{"compound": "GaInO4Zn", "space_group": "R3m, no. 160", "system": "silver interstitial (Ag_i)", "method": "DD-RSH-CAM", "remark": "further charges may be stable", "emission width at 300 K (electron capture at charge +2) [eV]": 0.69}
{"compound": "wurtsalt N2ZnZr", "system": "nitrogen vacancy defect (Vac_N), site 1c at 2/3 1/3 0.19", "method": "r²SCAN with HSE06 band edges", "remark": "further charges may be stable", "emission width at 300 K (electron capture at charge +2) [eV]": 0.46}